ωB97M-V//r²SCAN+rVV10 run on OH-terminated amorphous SiO2 (4.1 OH nm⁻²), reaction [C2F3O2]* + MoO2Cl2 → Cl* + [C2F3O2]MoO2Cl at a full inhibitor layer of CF3COOH (bound by CF3COOH + OH* → C2O2F3* + H2O; 3.4 per nm²), 1.45 nm² cell (remark: not checked against measurements; one patch of a glass that a learned potential made; the slab has a lower form) finished: transition-state energy relative to the separated reactants = 1.27 eV, activation barrier from the adsorbed state = 1.75 eV, E(adsorbed products) − E(separated reactants) = -0.03 eV, net reaction energy with reactants and products at infinite separation = 0.69 eV